Simulation summary

## ScPtP (space group P-6m2, #187)
r2SCAN+SOC results
V/N: 16.9 Å^3/atom